Simulation summary

r2SCAN on r2SCAN+rVV10 geometries predicts that a surface C atom (bonded to 3 H, and to F of the adsorbate; 2.0 Å below the adsorbate-free surface's top heavy atom) beside reacted ClF3 (split into ClF (with no bond to the surface), CH3F (with CH3 from the slab, with no bond to the surface) and F (on Si)) on non-crystalline SiO2 carrying 4.1 Si-CH3 terminations per nm² of surface (adsorbate coverage of 0.69 per nm²) (remark: one small patch, and a learned potential made the glass; other products may be lower) has a C Bader charge (ground state) of 0.53 e and a Bader charge of C with the core hole (hole charge included) of -0.47 e.